{"formula": "amorphous SiO2 of low density", "case": "one Ne atom, at one cell's lowest site, centred 3 Å from the nearest atom of the undisturbed glass, closest contact Ne to O 3.01 Å, at rest", "xc": "r2SCAN+rVV10", "remark": "the glass is a bond-switching model", "harmonic vibrational frequency of the guest's highest mode with the glass atoms frozen [cm⁻¹]": 60, "2nd highest harmonic normal-mode frequency of the gas species with the glass network fixed [cm⁻¹]": 50, "harmonic vibrational frequency of the guest's 3rd highest mode with the glass atoms frozen [cm⁻¹]": 50}
{"formula": "amorphous SiOCN (hydrogen content 11 at.%, cell composition Si40O40N18C10H14)", "case": "one HCl molecule, at rest in the deepest energy well of a single cell, centered 2.77 Å from the closest atom of the undisturbed matrix, with a closest contact of 1.99 Å between H and O", "xc": "r2SCAN+rVV10", "remark": "the glass is a bond-switching model; for the intact gas, which may also react with the glass", "harmonic vibrational frequency of the guest's highest mode with the glass atoms frozen [cm⁻¹]": 2700, "2nd highest harmonic normal-mode frequency of the gas species with the glass network fixed [cm⁻¹]": 470, "harmonic vibrational frequency of the guest's 3rd highest mode with the glass atoms frozen [cm⁻¹]": 350, "harmonic wavenumber ν̃ of the 4th highest guest mode in a rigid glass matrix [cm⁻¹]": 80, "harmonic wavenumber ν̃ of the 5th highest guest mode in a rigid glass matrix [cm⁻¹]": 70, "harmonic wavenumber ν̃ of the 6th highest guest mode in a rigid glass matrix [cm⁻¹]": 50}
{"formula": "a-Si4O5N2", "case": "one CO2 molecule, at one cell's bottleneck, in a ring of 7 Si, 3 N and 4 O atoms, centred 2.2 Å from the nearest atom of the undisturbed glass, closest contact O to O 2.42 Å, at the transition state", "xc": "r2SCAN+rVV10", "remark": "a learned potential made the glass; for the intact gas, which may also react with the glass", "harmonic vibrational frequency of the guest's highest mode with the glass atoms frozen [cm⁻¹]": 2420, "2nd highest harmonic normal-mode frequency of the gas species with the glass network fixed [cm⁻¹]": 1350, "harmonic vibrational frequency of the guest's 3rd highest mode with the glass atoms frozen [cm⁻¹]": 610, "harmonic wavenumber ν̃ of the 4th highest guest mode in a rigid glass matrix [cm⁻¹]": 530, "harmonic wavenumber ν̃ of the 5th highest guest mode in a rigid glass matrix [cm⁻¹]": 350, "harmonic wavenumber ν̃ of the 6th highest guest mode in a rigid glass matrix [cm⁻¹]": 340}
{"formula": "porous organosilica glass (SiCOH) with Me/Si = 2/3 (simulation cell: Si27C18O45H54)", "case": "one NH3 molecule, TS at the bottleneck of a single cell, center 1.75 Å from the nearest atom of the guest-free glass, closest contact d(H···H) = 2.25 Å", "xc": "r2SCAN+rVV10", "remark": "the glass is a bond-switching model; one of the path's saddles is unconfirmed, so the barrier may be too low", "harmonic wavenumber ν̃ of the 7th highest guest mode in a rigid glass matrix [cm⁻¹]": 220, "harmonic wavenumber ν̃ of the 8th highest guest mode in a rigid glass matrix [cm⁻¹]": 140, "harmonic wavenumber ν̃ of the 9th highest guest mode in a rigid glass matrix [cm⁻¹]": 120, "harmonic wavenumber ν̃ of the 10th highest guest mode in a rigid glass matrix [cm⁻¹]": 100, "harmonic wavenumber ν̃ of the 11th highest guest mode in a rigid glass matrix [cm⁻¹]": 70}
{"formula": "BPSG (Si28B6P4O75 model, Si:B:P = 14:3:2)", "case": "one H2O molecule, at rest in the deepest energy well of a single cell, centered 1.93 Å from the closest atom of the undisturbed matrix, with a closest contact of 1.44 Å between H and O", "xc": "r2SCAN+rVV10", "remark": "the glass is a bond-switching model", "harmonic wavenumber ν̃ of the 7th highest guest mode in a rigid glass matrix [cm⁻¹]": 600, "harmonic wavenumber ν̃ of the 8th highest guest mode in a rigid glass matrix [cm⁻¹]": 420, "harmonic wavenumber ν̃ of the 9th highest guest mode in a rigid glass matrix [cm⁻¹]": 380}
{"formula": "fluorosilicate glass (SiOF) with 7% F (modelled as Si36F8O68)", "case": "one NH3 molecule, at one cell's lowest site, centred 1.19 Å from the nearest atom of the undisturbed glass, closest contact N to Si 1.97 Å, at rest", "xc": "r2SCAN+rVV10", "remark": "the glass is a bond-switching model", "harmonic vibrational frequency of the guest's highest mode with the glass atoms frozen [cm⁻¹]": 3550, "2nd highest harmonic normal-mode frequency of the gas species with the glass network fixed [cm⁻¹]": 3520, "harmonic vibrational frequency of the guest's 3rd highest mode with the glass atoms frozen [cm⁻¹]": 3420, "harmonic wavenumber ν̃ of the 4th highest guest mode in a rigid glass matrix [cm⁻¹]": 1620, "harmonic wavenumber ν̃ of the 5th highest guest mode in a rigid glass matrix [cm⁻¹]": 1620, "harmonic wavenumber ν̃ of the 6th highest guest mode in a rigid glass matrix [cm⁻¹]": 1300}
{"formula": "hydrogenated amorphous silicon nitride (SiN:H) with 20% H (modelled as Si44N62H26)", "case": "one CH4 molecule, at one cell's lowest site, centred 2.72 Å from the nearest atom of the undisturbed glass, closest contact H to H 2.21 Å, at rest", "xc": "r2SCAN+rVV10", "remark": "the glass is a bond-switching model", "harmonic vibrational frequency of the guest's highest mode with the glass atoms frozen [cm⁻¹]": 3120, "2nd highest harmonic normal-mode frequency of the gas species with the glass network fixed [cm⁻¹]": 3100, "harmonic vibrational frequency of the guest's 3rd highest mode with the glass atoms frozen [cm⁻¹]": 3090, "harmonic wavenumber ν̃ of the 4th highest guest mode in a rigid glass matrix [cm⁻¹]": 2970, "harmonic wavenumber ν̃ of the 5th highest guest mode in a rigid glass matrix [cm⁻¹]": 1550, "harmonic wavenumber ν̃ of the 6th highest guest mode in a rigid glass matrix [cm⁻¹]": 1540}
{"formula": "amorphous SiBCN (hydrogen content 8 at.%, cell composition Si28B24N54C8H10)", "case": "one H2 molecule, energetically preferred site in one glass model, centered 2.53 Å from the nearest atom of the unperturbed network, closest approach H–H at 2.51 Å, guest at rest", "xc": "r2SCAN+rVV10", "remark": "the glass is a bond-switching model; for the intact gas, which may also react with the glass", "harmonic vibrational frequency of the guest's highest mode with the glass atoms frozen [cm⁻¹]": 4320, "2nd highest harmonic normal-mode frequency of the gas species with the glass network fixed [cm⁻¹]": 310, "harmonic vibrational frequency of the guest's 3rd highest mode with the glass atoms frozen [cm⁻¹]": 260, "harmonic wavenumber ν̃ of the 4th highest guest mode in a rigid glass matrix [cm⁻¹]": 150}